cubic Cs2TlIrI6 (space group Fm-3m, #225) by r2SCAN+rVV10 → nearest neighbours (Ir–I) 2.68 Å, nearest neighbours (Tl–I) 3.22 Å, nearest neighbours (Cs–I) 4.19 Å
monoclinic C8H6Br4 (space group P2_1/c, #14) by r2SCAN with spin–orbit coupling → valence spin splitting 0.00 meV, valence spin splitting coefficient α 0.00 eV Å, conduction spin splitting 0.00 meV, conduction spin splitting coefficient α 0.00 eV Å
cubic TaMo15 (space group Pm-3m, #221) by r2SCAN → shear modulus 123 GPa, Young's modulus 321 GPa, Poisson ratio 0.30, density 10.7 g/cm³, hydrostatic bulk modulus 268 GPa, universal anisotropy index 0.26
tetragonal Cs2Hg2CrBr4 (space group I4/mmm, #139) by r2SCAN+rVV10 shifted to the HSE06 gap → refractive index at 589 nm (across c) 2.11, refractive index at 589 nm (along c) 2.67
orthorhombic Sc3Co2In3 (space group Immm, #71) by r2SCAN → volume 19 Å³ per atom
orthorhombic YFeC (space group Imma, #74) by r2SCAN → mean Bader basin volume (Y) 16.9 Å³, mean Bader basin volume (Fe) 16.9 Å³, mean Bader basin volume (C) 13.8 Å³
AmSb3O9 (space group Cmcm) by r2SCAN → nearest neighbours (Sb–O) 1.92 Å, nearest neighbours (Am–O) 2.38 Å
Co2Si3 (space group P-3m1) by r2SCAN → plasma frequency 3.21 eV, rms Fermi velocity 3.74 ×10⁵ m/s, resistivity times mean free path 22.1 ×10⁻¹⁶ Ω m², lowest plasma frequency 3.07 eV, highest plasma frequency 3.27 eV, resistivity times mean free path along best axis 21.7 ×10⁻¹⁶ Ω m²
CsUSe2 (space group P63/mmc) by r2SCAN+rVV10 → magnetisation 0.26 T, spin polarisation at Fermi level 100 %
Tl2Ag2NpSe4 (space group C2/m) by r2SCAN+rVV10 → magnetic moment 0.0 μB per atom
monoclinic La5V2O12 (space group C2, #5) by r2SCAN+U shifted to the HSE06 gap → onset of direct absorption at 1 per μm 3.00 eV, computed onset above band gap 0.13 eV, onset of direct absorption at 10 per μm 3.08 eV, direct absorption at 589 nm 0.00 per μm, efficiency of an ideal solar cell 0.5 μm thick by direct absorption 2.2 %
CsInAl2Cl8 (space group R-3) by r2SCAN+rVV10 → quadrupole coupling size (In) 5.15 MHz, highest NQR line (In) 0.859 MHz, field gradient Vzz (Al) -0.148 ×10²¹ V/m², field gradient's asymmetry (Al) 0.00, quadrupole coupling size (Al) 0.526 MHz, highest NQR line (Al) 0.158 MHz
triclinic ordered Ti2Ta0.5Nb0.5 (space group P-1, #2) by r2SCAN → resistivity times mean free path along worst axis 15.3 ×10⁻¹⁶ Ω m²
triclinic C20H18Br4Cl2I2N2O2 (space group P-1, #2) by r2SCAN+rVV10 → energy above hull 277 meV/atom, cohesive energy 4.56 eV/atom, density 2.46 g/cm³, formation energy with spin-orbit coupling -0.094 eV/atom
CrVO4 (space group Imma) by r2SCAN+U → electron mass (along b) 1.2 m_e, electron mass (along c) 1.3 m_e, electron mass (along a) 25 m_e
cubic Sc3GaO (space group Pm-3m, #221) by r2SCAN → elastic constant (C11) 218 GPa, elastic constant (C12) 60.4 GPa, elastic constant (C44) 71.0 GPa
monoclinic Sn5As4Se (space group C2/m, #12) by r2SCAN → states at the Fermi level per eV per atom of its element (Sn 5s) 0.19, states at the Fermi level per eV per atom of its element (Sn 5p) 0.23, states at the Fermi level per eV per atom of its element (As 4s) 0.029, states at the Fermi level per eV per atom of its element (As 4p) 0.42, states at the Fermi level per eV per atom of its element (Se 4p) 0.34
monoclinic Ti2Ta4Al3C3 (space group C2/c, #15) by r2SCAN → shear modulus 135 GPa, Young's modulus 327 GPa, Poisson ratio 0.21, density 9.20 g/cm³, hydrostatic bulk modulus 186 GPa, universal anisotropy index 0.06
Rb3Ce2AcS6 (space group C2/m) by HSE06 → computed least direct gap 3.17 eV
In2TaCl6 (space group I4/mmm) by r2SCAN+rVV10 → electron density of states mass 3.2 m_e, effective density of conduction states at 300 K 1.4e+20 per cm³, distance to the next conduction band of its spin 0.00 eV, hole mass 2.1 m_e, hole density of states mass 3.4 m_e, effective density of valence states at 300 K 1.6e+20 per cm³
monoclinic CuNb3O8 (space group P2_1/c, #14) by r2SCAN → electron density of states mass 6.3 m_e, effective density of conduction states at 300 K 4e+20 per cm³, distance to the next conduction band 0.00 eV, hole mass 9.5 m_e, hole density of states mass 11 m_e, effective density of valence states at 300 K 9e+20 per cm³
tetragonal PaFeAsN (space group P4/nmm, #129) by r2SCAN → volume 16 Å³ per atom
trigonal CsAgPdCl6 (space group P312, #149) by r2SCAN+rVV10 → computed band gap 0.7 eV
Y5SnTe5 (space group C2/m) by r2SCAN+rVV10 → field gradient Vzz (Sn) 3.68 ×10²¹ V/m², field gradient's asymmetry (Sn) 0.05